First-principles data

When In2AuSb (space group Amm2) is calculated with DFT (PBEsol), the DOS within ~0.2 eV of EF is 0.367 states/eV per atom and the average electron speed at the Fermi level is 8.401 10⁵ m/s.
We ran DFT-LDA on CuGa2Te4 (space group I-42m, tetragonal) (starting space group Fmm2) and found that its DOS within ~0.2 eV of EF is 0.446 states/eV per atom, its arithmetic mean of the Voigt and Reuss shear moduli is 17.08 GPa, its isotropic Young's modulus in the Voigt–Reuss–Hill (VRH) scheme is 45.16 GPa, its elastic constant C11 is 58.33 GPa, its elastic constant C12 is 37.42 GPa and its elastic constant C13 is 33.22 GPa.
When Mg2Nb2Sc (space group I4/mmm, tetragonal) (using the Mg2Hf2Sc cell parameters) is calculated with DFT-LDA, the DOS within ~0.2 eV of EF is 0.821 states/eV per atom.
When LaBi (space group P4/mmm, tetragonal) (at 1.5 gigapascals) is calculated with TM, the DOS within ~0.2 eV of EF is 0.490 states/eV per atom.
When SrNbS3 (space group Pm-3m, cubic) is calculated with rSCAN, the DOS within ~0.2 eV of EF is 0.274 states/eV per atom.
We ran HSE06 hybrid DFT on Pt3Se2 (space group R32, rhombohedral) and found that its DOS within ~0.2 eV of EF is 0.339 states/eV per atom, its arithmetic mean of the Voigt and Reuss shear moduli is 31.90 GPa, its isotropic Young's modulus in the Voigt–Reuss–Hill (VRH) scheme is 88.41 GPa, its elastic constant C11 is 185.3 GPa, its elastic constant C12 is 117.7 GPa and its elastic constant C13 is 81.78 GPa.
We ran r2SCAN meta-GGA on Mg5PdIn2 (space group I4/mmm) (-0.5% biaxial strain in the (001) plane) (remark: doubtful) and found that its DOS within ~0.2 eV of EF is 0.307 states/eV per atom.
We ran r2SCAN meta-GGA on Ti2RuNi2Si5 (space group P4/mmm, tetragonal) and found that its DOS within ~0.2 eV of EF is 0.483 states/eV per atom.